Computed values

Formula, System, Theory, Smallest Cl-Si-N angle [degrees], Largest Cl-Si-N angle [degrees], N-Si-N angle [degrees]
gaseous SiCl3(iPr-amd), "name: trichloro(N,N'-diisopropylacetamidinato)silane", ωB97X-D3(BJ), 92, 165, 69